Computed values

With PET-OMat-S (machine-learned potential), we obtain for Sn2BiInSe2S3 [Cm] a volume of 28 Å³/atom. Calculations on CdSnO3 [R-3] (R-3 order with 62% unlike pairs) with SevenNet-l3i5 (machine-learned potential) yield a volume of 14 Å³/atom.